formula	space group	system	theory	remark	result
Ga₆TeSe₅	P3m1, no. 156	V_Ga× center (site 5 of 6), 36-atom cell	r2SCAN+D3(BJ)	-	theoretical widest gap near the Fermi level 1.051 eV; theoretical gap between filled and empty levels 0.000 eV
Sr₂Sb₂Te	I4/mmm, no. 139	(101) surface, 12.5 Å film	hybrid DFT (HSE06)	doubtful: it includes the strain energy of another functional's geometry	surface energy 0.3 J/m2